{"formula": "Y2Pt3Si", "sg": "P21/m", "xc": "r2SCAN", "ΔHf [eV per atom]": -1.3}
{"formula": "NaTaTeO6", "sg": "P21", "xc": "r2SCAN", "mean atomic volume [Å3/atom]": 12}
{"formula": "Sr3Bi2Te3", "sg": "Pmn21", "xc": "r2SCAN+rVV10", "mean atomic volume [Å3/atom]": 37}
{"formula": "alpha-quartz GeO2", "xc": "PBE", "total magnetic moment per atom [μB/atom]": 0.0}
{"formula": "K3Sc(O2)3", "sg": "P63/m", "xc": "r2SCAN", "total magnetic moment per atom [μB/atom]": 0.0}
{"formula": "CuMnTe2", "sg": "I-42d", "xc": "r2SCAN", "total magnetic moment per atom [μB/atom]": 1.0}
{"formula": "Eu2OIF", "sg": "Cmme", "xc": "r2SCAN+rVV10", "ρ [g cm⁻³]": 6.85, "energy relative to competing phases [meV atom⁻¹]": 5, "crystal binding energy relative to isolated atoms [eV per atom]": 5.08, "density of states at the Fermi level [per eV per atom]": 0.31}
{"formula": "PbPdO4", "sg": "P2/m", "xc": "r2SCAN", "total magnetic moment per atom [μB/atom]": 0.0}